Q: What does LAK on r2SCAN geometries give for an In atom (bonded to 5 O at 2.04 to 2.22 Å) in amorphous phase of InGaZnO4 (270 K/ps quench) (quenched structure 1, no defects) (remark: such values missed their lab check, which had only other elements; a learned potential made the glass)?
A: The indium-115 quadrupolar coupling C_Q is -212 MHz.